polar orthorhombic (Pca21) HfO2 with uncompensated vacancies on 1.56% of the O sites, (001) film at 0% biaxial strain, Hf32O63 cell, lowest unconstrained path found for polarization reversal in 32 formula units / r2SCAN+rVV10 / volume per cation at the transition state: 33.03 Å^3 / calculated energy band gap (at the transition state): 2.28 eV
pristine Ir(111), ordered monolayer of the sulfonic acid C8H18O3S (R-SO3H → RSO3* + ½ H2, R = octyl), Γ = 5.24 molecules nm⁻², 1/cell / r2SCAN+rVV10 on rev-vdW-DF2 geometries (remark: this kind of calculation missed its lab check; such changes were mostly too negative) / work function change upon coating: -3.56 eV
a-HfO₂ (6.7 F/nm²), C atom (bonded to 2 H, C and Zn) of intact adsorbed ZnEt2, areal coverage of 0.84 per square nanometer / r2SCAN+rVV10 (remark: one small patch, and a learned potential made the glass; the surface is metastable, as it has a lower form; a bond of the surface opens) / C-H bond distance: 1.10 Å / bonded C–C distance: 1.53 Å / C-Zn bond distance: 1.95 Å / height above the topmost non-hydrogen atom of the adsorbate-free surface: -0.7 Å
pristine Rh(111), ordered monolayer of the sulfonic acid C4H10O3S (R-SO3H → RSO3* + ½ H2, R = butyl), Γ = 4.02 molecules nm⁻², 1/cell / BEEF-vdW on rev-vdW-DF2 geometries (remark: not checked against measurements) / SAM formation energy per molecule vs the unfunctionalized surface and gas-phase precursor (negative if exothermic): -0.95 eV / bare-substrate work function: 5.35 eV
substrate-free (0001) slab of 6 cation planes cut from hexagonal La₂O₃ (space group P-3m1), hkl in the 3.9 × 3.9 × 6.1 Å cell setting, 2×2 surface supercell, pristine surfaces / r2SCAN+rVV10 (remark: not checked against measurements) / average bond length d_avg in cation layer 1 from the surface (mean of both sides of the slab): 2.438 Å / average bond length d_avg in cation layer 2 from the surface (mean of both sides of the slab): 2.451 Å / average bond length d_avg in cation layer 3 from the surface (mean of both sides of the slab): 2.451 Å
Be/Ti co-doped rocksalt AlN with 4.17% Be and 4.17% Ti on the cation sites, fully relaxed Al₄₄Be₂Ti₂N₄₈ supercell, one special quasi-random structure / r2SCAN+rVV10 (remark: this method missed its lab check) / energy difference from the wurtzite phase, E − E_wurtzite: 287.9 meV per formula unit
SiH₃N(CH₃)₂* splitting into N(CH₃)₂* and SiH₃* on the (111) facet of C54-TiSi₂, Si-terminated, with 8.8 CH₃ per nm² preadsorbed, A = 1.36 nm² / rev-vdW-DF2 (remark: this method missed its lab check on clean surfaces' barriers; the surface itself rearranges; an adsorbed state may be short-lived; it may split as it lands; the barrier may be far too high, as the path may not begin at the reactant's lowest pose; the layer rearranges into a higher form than its reference, and a lower one may exist; may include a further rebuilding of the surface; the barrier may be far too high, as the top wasn't joined to the reactant; no saddle, as the path falls straight to the products) / E_max(proposed path) − E(adsorbed reactant): 2.13 eV
GaN(0001) (initially 0.75 ML NH₂ + 0.25 ML NH₃ filling the Ga top sites) with 1.0 Cl atoms per nm² in place of NH₂, cell area 1.05 nm² / r2SCAN+rVV10 (remark: the polar slab has an unscreened field) / broken back-bond count per simulation cell: 0